hydroxylated α-Al2O3(1-102), with 4.1 terminal OH and 4.1 bridging OH per nm², after adsorbing 3.3 HF per nm², 1.22 nm² cell by r2SCAN+rVV10 (remark: the starting surface has a lower form) -> VBM of the upper half of the slab vs. vacuum -6.65 eV, conduction band edge of the slab's upper half on the absolute (vacuum) scale -1.10 eV
diamond(111), with one H on each top C atom, after adsorbing 13.7 H per nm², 0.88 nm² surface cell by r2SCAN+rVV10 (remark: a rebuilt layer, which a real surface needn't reach; this method missed its lab check on level shifts) -> VBM of the upper half of the slab vs. vacuum -4.04 eV, conduction band edge of the slab's upper half on the absolute (vacuum) scale -2.48 eV